Within r²SCAN, PbBi<sub>2</sub>CdO<sub>6</sub> (space group R3) is found to have a valence-band separation E<sub>v1</sub> − E<sub>v2</sub> of 0.14 eV.
Within r²SCAN+rVV10, LiPbLaSe3 (space group P21/m) is found to have a valence-band separation E<sub>v1</sub> − E<sub>v2</sub> of 0.22 eV.
Within r²SCAN+rVV10, Tl<sub>2</sub>BiAsTe<sub>4</sub> (space group P2/m) is found to have a valence-band separation E<sub>v1</sub> − E<sub>v2</sub> of 0.58 eV.
Li2SrHfCl8 (space group P-1) was studied in r²SCAN+rVV10, where its valence-band separation E<sub>v1</sub> − E<sub>v2</sub> equals 0.13 eV.
Within r²SCAN, Ba3SmRhO6 (space group R-3c) is found to have a valence-band separation E<sub>v1</sub> − E<sub>v2</sub> of 0.00 eV.
CoSnS (space group P2<sub>1</sub>/c) was studied in r²SCAN, where its valence-band separation E<sub>v1</sub> − E<sub>v2</sub> equals 0.34 eV.
Within r²SCAN, La<sub>2</sub>AgCuO<sub>2</sub>Se<sub>2</sub> (space group P-4m2) is found to have a valence-band separation E<sub>v1</sub> − E<sub>v2</sub> of 0.00 eV.
Within r²SCAN+rVV10, TlNdBr<sub>4</sub> (space group C2/c) is found to have a valence-band separation E<sub>v1</sub> − E<sub>v2</sub> of 0.00 eV.
Within r²SCAN+rVV10, C<sub>8</sub>H<sub>18</sub>O<sub>12</sub>U (space group P-1) is found to have a valence-band separation E<sub>v1</sub> − E<sub>v2</sub> of 0.00 eV.
Ca<sub>2</sub>PbHgCl<sub>8</sub> (space group P2/m) was studied in r²SCAN+rVV10, where its valence-band separation E<sub>v1</sub> − E<sub>v2</sub> equals 0.51 eV.
CsTlTiSe<sub>3</sub> (space group C2/m) was studied in r²SCAN+rVV10, where its valence-band separation E<sub>v1</sub> − E<sub>v2</sub> equals 0.00 eV.
C<sub>26</sub>H<sub>30</sub>O<sub>19</sub> (space group C2) was studied in r²SCAN+rVV10, where its valence-band separation E<sub>v1</sub> − E<sub>v2</sub> equals 0.00 eV.